Calculated properties

According to OFR2, As2 Hf1 Si2 Zr1 in P4mm (cell parameters taken from HfZrGe2As2) has an electronic density of states near the Fermi level (within about 0.2 eV) of 0.359 states/eV per atom.
According to r2SCAN meta-GGA, C1 Mo1 N4 Zr4 in Imm2 has an electronic density of states near the Fermi level (within about 0.2 eV) of 0.349 states/eV per atom.
At the LAK level, W2CoPt in Pmmm (on the lattice of W2IrPt) shows an electronic density of states near the Fermi level (within about 0.2 eV) of 0.623 states/eV per atom, a mean carrier speed at the Fermi energy of 4.423 10⁵ m/s, a spin polarization near EF of -10.24 % and a largest local magnetic moment (spin contribution) of 1.741 μB.
According to vdW-DF3-opt2, SiAl2C in R-3m has an electronic density of states near the Fermi level (within about 0.2 eV) of 0.184 states/eV per atom and a mean carrier speed at the Fermi energy of 10.74 10⁵ m/s.
At the r2SCAN-L level, Al2 Cu1 Ir2 Mn1 Zr2 in P-4m2 shows an electronic density of states near the Fermi level (within about 0.2 eV) of 0.424 states/eV per atom.
According to r2SCAN meta-GGA, Ga1 Ge1 V1 in P3_112 has an electronic density of states near the Fermi level (within about 0.2 eV) of 0.543 states/eV per atom.
According to rVV10, PtSn4 in Ccce (-0.5% uniaxial strain along [100]) has an electronic density of states near the Fermi level (within about 0.2 eV) of 0.329 states/eV per atom.
At the r2SCAN meta-GGA level, P1 Sb2 Sc4 Si1 in P-3m1 shows an electronic density of states near the Fermi level (within about 0.2 eV) of 0.349 states/eV per atom, a polycrystalline shear modulus in the Voigt-Reuss-Hill approximation of 36.05 GPa, a Young's modulus (Voigt–Reuss–Hill average) of 93.82 GPa, an elastic stiffness constant C11 of 101.7 GPa, an elastic stiffness constant C12 of 56.29 GPa and an elastic stiffness constant C13 of 67.70 GPa.
According to PBEsol+SOC, Fe3 Pd1 in Pmmn has an electronic density of states near the Fermi level (within about 0.2 eV) of 1.090 states/eV per atom, a largest local magnetic moment (spin contribution) of 2.828 μB and a maximum on-site orbital magnetic moment (absolute value) of 0.065 μB.
According to HSE06+D3(BJ), Bi3 S4 in R-3m ((0001) plane strained biaxially by +0.8%) has an electronic density of states near the Fermi level (within about 0.2 eV) of 0.298 states/eV per atom, a strain energy of 1.131 meV per atom and a direction-averaged in-plane stress σip (positive for tension) of 0.817 GPa.
At the BEEF-vdW level, Bi1 Cu2 In3 in Fmm2 shows an electronic density of states near the Fermi level (within about 0.2 eV) of 0.441 states/eV per atom.
According to v2-sregTM, Ag1 Au3 Mg2 Sr2 Zn2 in C2 has an electronic density of states near the Fermi level (within about 0.2 eV) of 0.460 states/eV per atom.
At the DFT (PBEsol) level, Al1 Nb1 Ni1 Ta1 in F-43m shows an electronic density of states near the Fermi level (within about 0.2 eV) of 1.454 states/eV per atom, a mean carrier speed at the Fermi energy of 2.135 10⁵ m/s, a polycrystalline shear modulus in the Voigt-Reuss-Hill approximation of 23.62 GPa, a Young's modulus (Voigt–Reuss–Hill average) of 67.70 GPa, an elastic stiffness constant C11 of 195.3 GPa and an elastic stiffness constant C12 of 155.2 GPa.
At the r2SCAN meta-GGA level, Au1 Ga1 in P2_1/m (cell parameters taken from AuAl) shows an electronic density of states near the Fermi level (within about 0.2 eV) of 0.227 states/eV per atom, a polycrystalline shear modulus in the Voigt-Reuss-Hill approximation of 39.60 GPa, a Young's modulus (Voigt–Reuss–Hill average) of 107.2 GPa, a Voigt-Reuss-Hill Poisson ratio ν_VRH of 0.353, a longitudinal wave speed cL in a polycrystal of 3.670 km s⁻¹ and a polycrystalline transverse sound velocity of 1.748 km s⁻¹.
According to DFT-LDA, Al1 Cu3 Nb1 in Cmcm has an electronic density of states near the Fermi level (within about 0.2 eV) of 0.469 states/eV per atom.
According to r2SCAN meta-GGA, Cr1 Ge1 Mn2 S6 in R3 has an electronic density of states near the Fermi level (within about 0.2 eV) of 0.229 states/eV per atom, a spin polarization near EF of 30.71 % and a largest local magnetic moment (spin contribution) of 3.642 μB.